r2SCAN run on indium substituting for aluminum near the interface of amorphous Al₂O₃ on amorphous InGaZn₄O₇, 5.1 Å into the amorphous Al2O3 from interface 2, at a site bonded to 5 O (remark: one site in one model; shallow levels aren't counted) finished: most stable charge state over the full EF range of the a-InGaZn₄O₇ bandgap = 0.00 e